DFT results

the reaction Rh(acac)* → Rh* + acac* on Rh(100), acac: acetylacetonate / harmonic transition-state theory on RPBE//rev-vdW-DF2 (remark: the barrier may be too low, as DFT didn't follow the whole path) / log10 of the rate constant of the forward reaction in s⁻¹ at 200 °C 4.3 / log10 of the rate constant of the forward reaction in s⁻¹ at 300 °C 5.9 / log10 of the rate constant of the forward reaction in s⁻¹ at 400 °C 7.0 / log10 k$_{b}$ (s⁻¹ per site, unit coverages) at 300 °C 5.5